{"formula": "AlAs", "sg": "No. 216", "case": "As substituting for Al at the core of the As-core 90° Shockley partial, Burgers vector 1/6⟨112⟩, line along ⟨110⟩, glide plane (111), core structure: glide set, with the double-period reconstruction, one defect per 16.1 Å of line", "xc": "r²SCAN", "remark": "not checked against measurements", "core-site defect level (-1/-2) above bulk Ev [eV]": 0.96, "ε(+2/+1) − E_VBM in the bulk [eV]": 0.39, "ε(+1/0) − E_VBM in the bulk [eV]": 0.87}
{"formula": "Si", "sg": "No. 227", "case": "Tl_Si at the 90° Shockley partial, Burgers vector 1/6⟨112⟩, line along ⟨110⟩, glide plane (111), core structure: glide set, with the double-period reconstruction, one defect per 15.4 Å of line", "xc": "r²SCAN", "remark": "not checked against measurements", "ε(0/-1) − E_VBM in the bulk [eV]": 0.11}
{"formula": "GaSb", "sg": "No. 216", "case": "Cu_Ga substitutional defect at a 30° Shockley partial with Ga core, Burgers vector 1/6⟨112⟩, line along ⟨110⟩, glide plane (111), core structure: glide set, with its core atoms paired along the line, one defect per 17.3 Å of line", "xc": "r²SCAN", "remark": "not checked against measurements", "core-site defect level (0/-1) above bulk Ev [eV]": 0.23, "core-site defect level (-1/-2) above bulk Ev [eV]": 0.33, "ε(0/-1) − E_VBM in the bulk [eV]": 0.05, "ε(-1/-2) − E_VBM in the bulk [eV]": 0.14}
{"formula": "GaP", "sg": "No. 216", "case": "substitutional Si on the Ga site at a perfect screw dislocation, Burgers vector 1/2⟨110⟩, line along ⟨110⟩, core structure: glide set, reconstructed with a double period, one defect per 15.4 Å of line", "xc": "r²SCAN", "remark": "not checked against measurements", "core-site defect level (+1/0) above bulk Ev [eV]": 0.80, "core-site defect level (0/-1) above bulk Ev [eV]": 1.05}